tetragonal RbKMgH4 in I4mm, neutral Mg vacancy, 63-atom cell by PBEsol → average nearest-neighbor outward relaxation at the defect site 0.263 Å, maximum host-atom displacement 0.549 Å
monoclinic RhSn4 in C2/m, neutral Rh antisite on the Sn site, 30-atom cell by r²SCAN → average nearest-neighbor outward relaxation at the defect site 0.260 Å, maximum host-atom displacement 1.104 Å
rhombohedral In6AlAs4Sb3 in R3m, neutral Sb vacancy (next to 1 Al and 3 In), 42-atom cell by r²SCAN → average nearest-neighbor outward relaxation at the defect site -0.343 Å, maximum host-atom displacement 0.597 Å
monoclinic Cd2SnZn2Te5 in Cm, neutral Te vacancy (next to 3 Cd and 1 Zn), 30-atom cell by HSE06 → average nearest-neighbor outward relaxation at the defect site 0.023 Å, maximum host-atom displacement 1.133 Å
MgScCuZn in F-43m, neutral Mg-on-Cu antisite, 32-atom cell by r²SCAN → average nearest-neighbor outward relaxation at the defect site 0.102 Å, maximum host-atom displacement 0.120 Å
trigonal Ga3Al3N4As2 in P3m1, neutral Ga vacancy (next to 4 N), 36-atom cell by r²SCAN → average nearest-neighbor outward relaxation at the defect site 0.114 Å, maximum host-atom displacement 0.657 Å
hexagonal Ba3In3Ga2 in P63/mmc, neutral In vacancy, 32-atom cell by r²SCAN (remark: doubtful: the cell, or its vacuum, may be too small for this result) → average nearest-neighbor outward relaxation at the defect site -0.012 Å
orthorhombic Cs2MnSe2 in Ibam, neutral Mn vacancy, 30-atom cell by r²SCAN (remark: not the ground state) → average nearest-neighbor outward relaxation at the defect site 0.292 Å, maximum host-atom displacement 0.515 Å
trigonal HfTi2SnS8 in P3m1, neutral S vacancy (site 6 of 8), 36-atom cell by rVV10 → average nearest-neighbor outward relaxation at the defect site 0.362 Å, maximum host-atom displacement 0.387 Å
LaHfRh2 in P4/mmm, neutral La-on-Hf antisite, 32-atom cell by r²SCAN → average nearest-neighbor outward relaxation at the defect site 0.138 Å, maximum host-atom displacement 0.144 Å
tetragonal Sr14CaMg in P4/mmm, neutral Sr vacancy (site 2 of 5), 32-atom cell by r²SCAN → average nearest-neighbor outward relaxation at the defect site -0.025 Å, maximum host-atom displacement 0.048 Å
tetragonal Li2InGaTe4 in I-4, neutral Li antisite on the In site, 40-atom cell by r²SCAN → average nearest-neighbor outward relaxation at the defect site -0.056 Å, maximum host-atom displacement 0.071 Å
monoclinic Ti4TaRu3Cu2 in Cm, neutral Cu antisite on the Ru site (site 1 of 3), 30-atom cell by r²SCAN → average nearest-neighbor outward relaxation at the defect site -0.005 Å, maximum host-atom displacement 0.026 Å
hexagonal Ti3Rh2In3 in P-62m, neutral Ti antisite on the In site, 24-atom cell by r²SCAN → average nearest-neighbor outward relaxation at the defect site -0.050 Å, maximum host-atom displacement 0.082 Å
TlSnCl3 in R3c, neutral Tl vacancy, 30-atom cell by PBEsol → average nearest-neighbor outward relaxation at the defect site 0.396 Å, maximum host-atom displacement 0.618 Å
cubic La7In in Fm-3m, neutral In antisite on the La site (next to 2 In and 10 La), 32-atom cell by r²SCAN → average nearest-neighbor outward relaxation at the defect site -0.126 Å, maximum host-atom displacement 0.190 Å
Zr5Sn3S in P63/mcm, neutral Zr vacancy (8-fold site), 36-atom cell by r²SCAN → average nearest-neighbor outward relaxation at the defect site -0.093 Å, maximum host-atom displacement 0.099 Å
trigonal Ir2Cu3Al3 in P3m1, neutral Al vacancy (6-fold site), 32-atom cell by r²SCAN → average nearest-neighbor outward relaxation at the defect site -0.045 Å, maximum host-atom displacement 1.435 Å
monoclinic Pt6Ge3Si in C2/m, neutral Ge antisite on the Pt site (next to 3 Ge, 5 Pt and 2 Si), 30-atom cell by r²SCAN → average nearest-neighbor outward relaxation at the defect site 0.027 Å, maximum host-atom displacement 0.279 Å
monoclinic V11Fe in C2/m, neutral vanadium vacancy (site 2 of 5), 24-atom cell by r²SCAN → average nearest-neighbor outward relaxation at the defect site -0.039 Å, maximum host-atom displacement 0.242 Å
monoclinic YScTa2O8 in P2, neutral Ta vacancy (site 2 of 2), 24-atom cell by r²SCAN → average nearest-neighbor outward relaxation at the defect site 0.276 Å, maximum host-atom displacement 0.641 Å
tetragonal Mg2LaPt2 in P4/mmm, neutral La antisite on the Mg site, 30-atom cell by r²SCAN → average nearest-neighbor outward relaxation at the defect site 0.136 Å, maximum host-atom displacement 0.159 Å
monoclinic ScAgTe2 in P2/m, neutral Sc vacancy (site 1 of 2), 32-atom cell by PBEsol → average nearest-neighbor outward relaxation at the defect site -0.097 Å, maximum host-atom displacement 0.145 Å
V3Mo3Sn2 in R32, neutral V vacancy, 32-atom cell by r²SCAN → average nearest-neighbor outward relaxation at the defect site 0.006 Å, maximum host-atom displacement 0.106 Å
tetragonal TaVW4Mo2 in P-4m2, neutral Ta antisite on the vanadium site, 32-atom cell by r²SCAN → average nearest-neighbor outward relaxation at the defect site 0.031 Å, maximum host-atom displacement 0.033 Å
orthorhombic Ti2Zn3Al3 in Pmmm, neutral Zn vacancy (next to 6 Al, 4 Ti and 2 Zn), 32-atom cell by r²SCAN → average nearest-neighbor outward relaxation at the defect site -0.016 Å, maximum host-atom displacement 0.056 Å
Y3IrPd2Al3 in P31m, neutral Y-on-Al antisite, 27-atom cell by r²SCAN → average nearest-neighbor outward relaxation at the defect site 0.076 Å, maximum host-atom displacement 0.175 Å
triclinic MgAu8Al2 in P-1, neutral Al vacancy, 33-atom cell by r²SCAN → average nearest-neighbor outward relaxation at the defect site -0.088 Å, maximum host-atom displacement 0.177 Å
SrPt2Cd4 in P42/mnm, neutral Sr vacancy, 28-atom cell by r²SCAN → average nearest-neighbor outward relaxation at the defect site -0.006 Å, maximum host-atom displacement 0.107 Å
tetragonal Al4CN2O in I-42m, neutral N antisite on the C site, 40-atom cell by r²SCAN → average nearest-neighbor outward relaxation at the defect site 0.002 Å, maximum host-atom displacement 0.045 Å
tetragonal Sr8Sb5Te in I-4, neutral Sr vacancy (site 2 of 2), 28-atom cell by r²SCAN → average nearest-neighbor outward relaxation at the defect site -0.058 Å, maximum host-atom displacement 0.463 Å
monoclinic Ge2Sb4SeTe7 in Pm, neutral Se antisite on the Sb site (site 1 of 4), 28-atom cell by r2SCAN+rVV10 → average nearest-neighbor outward relaxation at the defect site 0.085 Å, maximum host-atom displacement 0.667 Å